{"compound": "ScF3(100) at its sixfold site", "system": "ligand transfer F* + TiCl4 → Cl* + TiFCl3, which hands Cl to a top Sc atom (originally bonded to 6 F), 1.62 nm² cell", "method": "r2SCAN+rVV10", "Bader charge of the reacting Sc atom in the activated complex [e]": 2.27, "Bader charge of the reacting F atom in the activated complex [e]": -0.67, "Bader charge of the reacting Ti atom in the activated complex [e]": 2.13, "Bader charge of the reacting Cl atom in the activated complex [e]": -0.72}